Simulation summary

DFT (r2SCAN) predicts that a (1 1 1)-oriented AcCu2Zn9 surface (I4_1/amd) has a surface energy of 1.38 J/m².

DFT (r2SCAN) predicts that the (013) surface of Mg2Au (Pnma) has a surface energy of 0.95 J/m².

r²SCAN+rVV10 predicts that the (100) surface of Sb2Se2S (Pnma) has a surface energy of 0.20 J/m².

DFT (r2SCAN) gives a (1 0 1)-oriented InBF4 surface (Pnma) (remark: perhaps lowered by a distortion) a surface energy of 0.08 J/m².